Calculated properties

1. A-La2O3, [0001]–[1-100] shear strain: +1.2%: TASK (remark: doubtful) conduction-band effective mass 1.51 mₑ
2. 14H-SiC (P3m1): r2SCAN+D3(BJ) conduction-band effective mass 0.46 mₑ; vs observed: SiC (alpha, wurtzite, P63mc): electron mass 0.6 m_e (300 K)
3. InGaSSe, sheet: PBEsol conduction-band effective mass 0.30 mₑ
4. La2Zr2Se7 (Fd-3m): SG4 conduction-band effective mass 0.25 mₑ
5. Ca1 Cu2 Ge1 S2 Se2 (#5): r2SCAN conduction-band effective mass 0.22 mₑ
6. C14H16Cl2N2O6 (#2), pressurized to 8 GPa: rVV10 (remark: doubtful) conduction-band effective mass 5.26 mₑ
7. C14H12O8S4 (#2), pressurized to 4.5 GPa: rVV10 conduction-band effective mass 3.63 mₑ
8. LuNbO4 (I41/amd): r2SCAN conduction-band effective mass 1.03 mₑ
9. 2H-SrNiO3, under uniaxial strain of +3% in the [1-100] direction: HSE06 (remark: doubtful) conduction-band effective mass 1.34 mₑ
10. Br2 I1 Pb1 Tl1 (#36), using the CsPbIBr2 cell parameters: r2SCAN (remark: doubtful) conduction-band effective mass 0.48 mₑ
11. InAl2As2Sb (Cm): AM05 conduction-band effective mass 0.07 mₑ
12. B-Ta2O5, -2% isotropic strain within the (100) plane: PBEsol conduction-band effective mass 1.97 mₑ
13. K2AgCuTe2 (P-6m2): PBEsol conduction-band effective mass 0.07 mₑ
14. Ag1 As1 Sc2 Se2 (#119): r2SCAN conduction-band effective mass 1.15 mₑ
15. α-SnSe, [010]–[001] shear strain: +3.38%: rev-vdW-DF2 conduction-band effective mass 0.15 mₑ
16. C14H12F4I2N2 (#14): r2SCAN-L conduction-band effective mass 3.20 mₑ
17. Cs1 F6 In2 K1 (#146): GLLB-SC (remark: doubtful) conduction-band effective mass 0.78 mₑ
18. Br6 Cd1 Sb1 Tl1 (#149): PBEsol conduction-band effective mass 1.03 mₑ
19. C3H9Br2IO (#15): r2SCAN (remark: doubtful: the k-points may have missed a band edge, or a crossing of bands) conduction-band effective mass 2.07 mₑ
20. Sn1 Sr2 Te3 (#164): HSE06 conduction-band effective mass 0.24 mₑ
21. Ag2 Mg1 S4 Sn1 (#121): r2SCAN conduction-band effective mass 0.20 mₑ
22. WMo2Se6 (P-6m2), +3% biaxial strain in the (0001) plane: rev-vdW-DF2 conduction-band effective mass 0.71 mₑ
23. Bi1 I6 In1 Na2 (#146), +1% biaxial strain in (0001), no Poisson relaxation: PBEsol (remark: doubtful) conduction-band effective mass 0.54 mₑ
24. Cs2GeCl5Br (I4mm): r2SCAN conduction-band effective mass 0.62 mₑ